Within r2SCAN+rVV10, trigonal PdRh$_2$Te$_6$ (space group P$\bar{3}$1m, No. 162) is found to have a calculated SOC-corrected band gap of 0.00 eV.

Within r2SCAN, tetragonal BaCoSn$_3$ (space group I4mm, No. 107) is found to have an absolute value of the spin moment μ$_S$ at the Co site (SOC included) of 0.75 μB.